Computed values

Within HSE06 on r2SCAN+rVV10 geometries, polar orthorhombic Hf<sub>0.5</sub>Zr<sub>0.5</sub>O<sub>2</sub> (space group Pca2_1) with 6.25% of the cations replaced by La and 6.25% by Ta (biaxially strained (-2%) (001) film, single Hf<sub>14</sub>Zr<sub>14</sub>La<sub>2</sub>Ta<sub>2</sub>O<sub>64</sub> SQS, coherent polarization reversal through the tetragonal structure) is found to have a theoretical bandgap (at the transition state) of 5.39 eV.
a perovskite SrTiO<sub>3</sub> supercell of 8 formula units with 2 Sr replaced by Na and 1 O removed (lowest-energy configuration found, zero stress, space group Pm) was studied in DFT (LDA) (remark: not checked against measurements; its symmetry isn't settled), where its theoretical bandgap equals 1.92 eV.
Within DFT-HSE06, tetragonal (P42/nmc) HfO2 with Ca on 3.12% of the cation sites and Ta on 6.25% of the cation sites (stress-free, one quasi-random Hf29Ta2CaO64 cell) (remark: not checked against measurements; the tetragonal cell is distorted, and is tetragonal only on average) is found to have a theoretical bandgap (counting any defect levels) of 5.47 eV.
BaZrO<sub>3</sub> (perovskite, 8 f.u. cell, 1 Ge in place of Zr) (stress-free, space group Pm-3m) was studied in r2SCAN+rVV10 (remark: not checked against measurements; its symmetry isn't settled), where its theoretical bandgap equals 3.81 eV.